Simulation summary

At the r2SCAN+rVV10//rev-vdW-DF2 level, the reaction Mo(PhMe)2* → Mo(cyclo[C(CH2)CHCHCHCHCH])(PhMe)* + H* on Mo(110) (remark: the same calculation in rev-vdW-DF2 missed its lab check) shows an activation energy (E_a) relative to the adsorbed reactant state of 0.43 eV and an apparent activation energy relative to the gas-phase reactant of -1.91 eV.

At the rev-vdW-DF2 level, c-[C(CH2CH3)(O)CHCHCHCH]* → CH3CH2C(O)CHCHCHCH* on Ru(0001) (remark: this method missed its lab check) shows an activation energy (E_a) relative to the adsorbed reactant state of 0.60 eV.

At the RPBE//rev-vdW-DF2 level, the decomposition of the BBr adsorbate to B and Br adatoms on tungsten (110) shows an activation energy (E_a) relative to the adsorbed reactant state of 0.43 eV.

At the rev-vdW-DF2 level, Si2H6* dissociation into SiH3SiH2* + H* on the Ir(111) surface at an acac coverage of 3.1 nm⁻² (1.61 nm² cell, acac: acetylacetonate) (remark: this method missed its lab check on clean surfaces' barriers; it may split as it lands; the layer has a lower arrangement that the search missed; the barrier may be too high, as the path starts above the reactants' lowest state; the layer rearranges into a higher form than its reference, and a lower one may exist; the search may have missed a lower arrangement of the layer; the saddle is mainly another motion than the bond's breaking) shows an activation energy (E_a) relative to the adsorbed reactant state of 0.59 eV.

At the RPBE//rev-vdW-DF2 level, the reaction AlH(CH3)Cl* → Al(CH3)Cl* + H* on Al/Sc-terminated Al3Sc(111) shows an activation energy (E_a) relative to the adsorbed reactant state of 0.02 eV and an apparent activation energy relative to the gas-phase reactant of -1.00 eV.

At the optB88-vdW//rev-vdW-DF2 level, splitting of chemisorbed SiH2Cl into adsorbed SiHCl and a hydrogen adatom on Si-terminated C54-type TiSi2(111) (remark: the same calculation in rev-vdW-DF2 missed its lab check) shows an activation energy (E_a) relative to the adsorbed reactant state of 0.25 eV.

At the r2SCAN+rVV10//rev-vdW-DF2 level, CH3CHC* → CH2CHC* + H* on the Si-terminated (10-11) surface of hexagonal MoSi2 (remark: the same calculation in rev-vdW-DF2 missed its lab check; the surface itself rearranges) shows an activation energy (E_a) relative to the adsorbed reactant state of 1.47 eV.

At the optB88-vdW//rev-vdW-DF2 level, the reaction NiCp(NO)* → Ni(NO)* + (Cp)* on Ni/Si-terminated NiSi(111) (remark: the same calculation in rev-vdW-DF2 missed its lab check; DFT didn't follow the whole path) shows an activation energy (E_a) relative to the adsorbed reactant state of 1.18 eV and an apparent activation energy relative to the gas-phase reactant of -1.68 eV.

At the r2SCAN+rVV10//rev-vdW-DF2 level, CH3(ad) → CH2(ad) + H(ad) on β-Mo2N(001) (Mo/N-terminated) (remark: the same calculation in rev-vdW-DF2 missed its lab check) shows an activation energy (E_a) relative to the adsorbed reactant state of 0.72 eV.

According to r2SCAN+rVV10//rev-vdW-DF2, the reaction Rh(CH3)(PF3)2* → Rh(PF3)2* + CH3* on Rh(211) (remark: the same calculation in rev-vdW-DF2 missed its lab check; the slab's lower magnetic state isn't used) has an activation energy (E_a) relative to the adsorbed reactant state of 0.08 eV.

At the RPBE//rev-vdW-DF2 level, the reaction Ti(CH3CH(CH3)OH)(CH3CH(CH3)O)(NH2)* → Ti(CH3CH(CH3)O)(NH2)* + CH3CH(CH3)OH* on N/Ti-terminated TiN(100) shows an activation energy (E_a) relative to the adsorbed reactant state of 0.43 eV.

According to RPBE//rev-vdW-DF2, SiI3CH2CHCH2 dissociation into CH2CHCH2 and SiI3 on the Si-terminated (011) surface of PtSi (lattice axes b < a < c) (remark: a much lower path may exist; only an estimate, as no saddle converged) has an activation energy (E_a) relative to the adsorbed reactant state of 1.37 eV and an apparent activation energy relative to the gas-phase reactant of 0.80 eV.

At the RPBE//rev-vdW-DF2 level, AlH(CH3)Cl(a) → Al(CH3)Cl(a) + H(a) on the Al-terminated (100) face of RuAl shows an activation energy (E_a) relative to the adsorbed reactant state of 0.94 eV and an apparent activation energy relative to the gas-phase reactant of -0.67 eV.